DFT results

Ba4 Bi2 O1 (I4mm) by r2SCAN and r2SCAN+rVV10 -> ordinary index of refraction n$_o$ (E ⊥ c) 3.007, index of refraction for c-polarized light 2.902